DFT results

EuH₂ (Pnma, no. 62) by r2SCAN => cV(298 K) 0.263 kJ/(kg K)
F₆Li₂Ru (P4₂/mnm, no. 136) by r2SCAN => upper limit of the phonon spectrum 664 cm⁻¹, highest LO phonon frequency at Γ 662 cm⁻¹, mean vibrational frequency 317 cm⁻¹, Debye temp. (from avg. phonon frequency) 608 K, largest phonon band gap 60 cm⁻¹, ZPE 59.0 meV atom⁻¹
NdOPZn (R3̄m, no. 166) by r2SCAN => Fröhlich α (electrons) 1.11, electron polaron binding energy Ep 55 meV, polaron-renormalized electron effective mass 0.93 mₑ, hole Fröhlich parameter αh 0.935, binding energy E_pol of a hole polaron 46 meV, hole polaron effective mass 0.56 mₑ
GaRhS₃ (Pnma, no. 62) by r2SCAN => high-frequency dielectric constant 7.73, ε_ionic 1.90, refractive index 2.78, birefringence magnitude 0.537, optical reflectivity at photon energies below Eg 0.222, αel 17.3 Å³ per formula unit
BNdPt₃ (P4mm, no. 99), electrons as charge carriers by r2SCAN + spin-orbit coupling (remark: The undoped crystal's own electrons and holes change the coefficient by 10 μV/K or more up to 10²⁰ per cm³ at 300 K, up to 10²¹ at 600 K and up to 10²¹ at 900 K, and the second set's often at heavier doping and lower temperature too. Those values hang on the overlap, and on giving electrons and holes the same relaxation time. r2SCAN can close a real gap. In the DFT code and without spin-orbit coupling, HSE06 gives these bands no gap) => peak thermoelectric power factor per relaxation time at 300 K 0.30 ×10¹⁰ W/(m K² s), peak thermoelectric power factor per relaxation time at 600 K 0.96 ×10¹⁰ W/(m K² s), peak thermoelectric power factor per relaxation time at 900 K 1.6 ×10¹⁰ W/(m K² s)
S₃Y₂ (Pnma, no. 62) by r2SCAN (remark: without LO-TO splitting) => highest optical phonon frequency at Γ 342 cm⁻¹
Al₃GaN₄ (P4̄3m, no. 215) by r2SCAN => cV(298 K) 0.600 kJ/(kg K)
CeClO (P4/nmm, no. 129), at T = 600 K by r2SCAN+U => frequency at 50% cumulative lattice thermal conductivity for 100 nm grains 90 cm⁻¹, frequency at 90% cumulative lattice thermal conductivity for 100 nm grains 370 cm⁻¹
O₆Sr₃W (Cc, no. 9), electrons as charge carriers by r2SCAN + spin-orbit coupling => thermopower at 900 K for a doping level of 1e+18 cm⁻³ -714 μV K⁻¹, thermopower at 900 K for a doping level of 1e+19 cm⁻³ -516 μV K⁻¹, thermopower at 900 K for a doping level of 1e+20 cm⁻³ -317 μV K⁻¹, thermopower at 900 K for a doping level of 1e+21 cm⁻³ -114 μV K⁻¹
S₅SeSn₄ (C2/m, no. 12) by r2SCAN+rVV10 (remark: without LO-TO splitting) => highest optical phonon frequency at Γ 287 cm⁻¹
AgBF₄ (Pnma, no. 62) by r2SCAN => upper limit of the phonon spectrum 1174 cm⁻¹, highest LO phonon frequency at Γ 1174 cm⁻¹, mean vibrational frequency 391 cm⁻¹, Debye temp. (from avg. phonon frequency) 749 K, largest phonon band gap 231 cm⁻¹, ZPE 72.6 meV atom⁻¹
O₄RuZn (P2/c, no. 13) by r2SCAN (remark: without LO-TO splitting) => highest optical phonon frequency at Γ 788 cm⁻¹
paraelectric LiNbO₃ (R3̄c, no. 167), electrons as charge carriers by r2SCAN + spin-orbit coupling => thermopower at 300 K for a doping level of 1e+18 cm⁻³ -628 μV K⁻¹, thermopower at 300 K for a doping level of 1e+19 cm⁻³ -431 μV K⁻¹, thermopower at 300 K for a doping level of 1e+20 cm⁻³ -241 μV K⁻¹, thermopower at 300 K for a doping level of 1e+21 cm⁻³ -87 μV K⁻¹
KO₂Sc (R3̄m, no. 166), at T = 300 K by r2SCAN => lattice thermal conductivity κL in the a direction 11 W m⁻¹ K⁻¹, κL,b 11 W m⁻¹ K⁻¹, lattice thermal conductivity along [001] 7.2 W m⁻¹ K⁻¹
Au₂F₈Zn (P2₁/c, no. 14), at T = 300 K by r2SCAN => third-order force as a percentage of the second-order force for classical thermal displacements 17, four-phonon scattering as a percentage of all scattering of heat-carrying phonons 20, percent of lattice heat conduction due to interband phonon tunneling 24
NaO₂Tl (R3̄m, no. 166), electrons as charge carriers by r2SCAN + spin-orbit coupling (remark: The undoped crystal's own electrons and holes change the coefficient by 10 μV/K or more up to 10¹⁸ per cm³ at 900 K, and the second set's often at heavier doping and lower temperature too. Those values hang on the gap, and on giving electrons and holes the same relaxation time. r2SCAN usually makes a gap too narrow. HSE06 gives these bands a gap of 1.80 eV) => thermopower at 600 K for a doping level of 1e+18 cm⁻³ -414 μV K⁻¹, thermopower at 600 K for a doping level of 1e+19 cm⁻³ -223 μV K⁻¹, thermopower at 600 K for a doping level of 1e+20 cm⁻³ -77 μV K⁻¹